Within PBEsol, Y2ZrZn (P4mm) is found to have a DOS within ~0.2 eV of EF of 1.272 states/eV per atom, a ⟨vF⟩ of 2.274 10⁵ m/s, a GH of 30.25 GPa, a Hill-averaged Young's modulus of 77.49 GPa, a single-crystal elastic constant C11 of 91.58 GPa and a single-crystal elastic constant C12 of 35.17 GPa. Ti4C2AsP (P-6m2) (using the Ti4C2SbP cell parameters) was studied in WC, where its DOS within ~0.2 eV of EF equals 0.636 states/eV per atom. Sn2HfTe6 (P-3m1) (+2% biaxial strain in (0001), no Poisson relaxation) was studied in HSE06+D3(BJ), where its DOS within ~0.2 eV of EF equals 0.127 states/eV per atom, its E_strained − E_unstrained equals 7.565 meV per atom and its mean in-plane stress σ∥ (positive = tensile) equals 2.057 GPa. Within TASK, Al2Co3V (P4/mmm) (-1.2% [001] uniaxial strain) is found to have a DOS within ~0.2 eV of EF of 0.530 states/eV per atom, an electron spin polarization in an energy window around EF of 82.77 % and a largest atomic spin magnetic moment of 1.040 μ_B. Within r2SCAN, RhTeS2 (C2/m) (+2.4% biaxial strain in (001), no Poisson relaxation) is found to have a DOS within ~0.2 eV of EF of 0.315 states/eV per atom, a ⟨vF⟩ of 5.789 10⁵ m/s, an E_strained − E_unstrained of 15.01 meV per atom and a mean in-plane stress σ∥ (positive = tensile) of 4.459 GPa. Within TM, nickel monoboride (NiB) (I41/amd) is found to have a DOS within ~0.2 eV of EF of 0.561 states/eV per atom and a total energy with respect to the Cmcm structure of 16.51 meV per atom. SnTa3 (Pm-3n) (-1.2% (001) biaxial strain) was studied in r2SCAN, where its DOS within ~0.2 eV of EF equals 1.054 states/eV per atom, its E_strained − E_unstrained equals 5.021 meV per atom and its mean in-plane stress σ∥ (positive = tensile) equals -4.057 GPa. Within rev-vdW-DF2, CuPtSc (I4mm) is found to have a DOS within ~0.2 eV of EF of 0.532 states/eV per atom and a ⟨vF⟩ of 4.235 10⁵ m/s. Within r2SCAN-L, Pd2Ta (Cmcm) (remark: doubtful) is found to have a DOS within ~0.2 eV of EF of 0.522 states/eV per atom. Within rSCAN, Zn2HfSb (I-4m2) is found to have a DOS within ~0.2 eV of EF of 0.331 states/eV per atom and a ⟨vF⟩ of 5.891 10⁵ m/s. VNb5 (Cmmm) (at 7.5 GPa) was studied in r2SCAN, where its DOS within ~0.2 eV of EF equals 1.471 states/eV per atom. AlNb4 (I4/m) was studied in optB86b-vdW, where its DOS within ~0.2 eV of EF equals 1.208 states/eV per atom.